Computed values

Task: estimate the r2SCAN result for the (11-20) surface of Ni3GeSi (P-6m2) (11.4 Å film).
Answer: surface energy 1.7 J/m²

Q: What does r2SCAN give for a neutral O monovacancy (V_{O}) (site 2 of 3) in Ni2P2O7 (C2/m) (33-atom cell, μi = μi(pure element)) (remark: not the ground state)?
A: The defect formation energy is 4.7 eV.

Task: estimate the HSE06 result for a Bi atom occupying a Cr lattice site (Bi_{Cr}) in MgCrO3 (R-3) (sublattice concentration 1/8) (remark: doubtful: the cells may be in different spin or electronic states, so their differences needn't come from the stated change).
Answer: substitution energy 0.0 eV

Q: What does PBEsol give for a Nb atom occupying a Hf lattice site (Nb_{Hf}) (site 1 of 3) in Hf5RuZn4 (P4/mmm) (sublattice concentration 1/20)?
A: The calculated gap between filled and empty levels is 0.000 eV.